Crystal	System	Theory	Remark	log10 uptake rate on Mo(110) minus log10 uptake rate on AlN at 250 °C	log10 uptake rate on Mo(110) minus log10 uptake rate on AlN at 400 °C	log10 uptake rate on Mo(110) minus log10 uptake rate on AlN at 550 °C
Mo(110) (bare) vs. AlN(0001) (top Al atoms: 75% NH₂, 25% NH₃)	initial uptake of MoCl5 after the inhibitor 3-hexyne (100 Pa; a layer with a one-molecule gap in each cell wherever it stays), precursor at 10 Pa	transition-state theory on rev-vdW-DF2//r2SCAN+rVV10 (no better than guessing on published processes)	this method missed its lab check on sticking probabilities; first steps on ideal surfaces, not a film's selectivity; this approach missed its lab check on selectivity; uptake on AlN may be too low; uptake on Mo(110) may be too high	4.6	4.7	4.7